1. LaLuO<sub>3</sub> (P3m1), +1.5% biaxial strain in the (0001) plane: DFT-PBEsol E<sub>strain</sub> 5.094 meV/atom, mean biaxial stress (tension positive) 3.936 GPa
2. ordered InSb<sub>0.25</sub>As<sub>0.75</sub> (P3m1), +1.6% biaxial strain in the (0001) plane: GFN1-xTB (tight binding) E<sub>strain</sub> 3.819 meV/atom, mean biaxial stress (tension positive) 1.264 GPa
3. SrCaTa2O6 (I-42m), +3% biaxial strain in the (110) plane: DFT-PBEsol (remark: doubtful) E<sub>strain</sub> 30.08 meV/atom
4. Ni<sub>2</sub>CuZn<sub>3</sub> (P4/mmm), -1% biaxial strain in the (110) plane: PET-OMat-S (machine-learned potential) E<sub>strain</sub> 1.480 meV/atom, mean biaxial stress (tension positive) -1.982 GPa